HfC (space group Fm-3m), interstitial Ru by RPBE on r²SCAN geometries (remark: not checked against measurements) -> solution energy (against bulk Ru) 8.34 eV